Simulation summary

Crystal, Space group, Case, Method, Remark, Result, lab value
ordered InGa0.5Al0.5Se3, Cm, -, PBE0@PBE, -, theoretical Eg^dir 2.689 eV, -
ordered NaMnAs0.5Sb0.5, P4mm, -, DFT (PBE), not the ground state, formation energy -0.2 eV per atom, -
tetragonal hafnium dioxide, -, -2.4% biaxial strain in the (100) plane, PET-MAD-S 1.6 (machine-learned potential), without LO-TO splitting, highest optical phonon frequency at Γ 699 cm⁻¹, "unstrained HfO2 (monoclinic, P21/c): highest zone-centre phonon 774 cm⁻¹ (highest Raman-active mode, Raman spectroscopy)"
NbTaCN, P3m1, -, PET-OMat-S (machine-learned potential), -, average volume per atom 11 Å³ per atom, -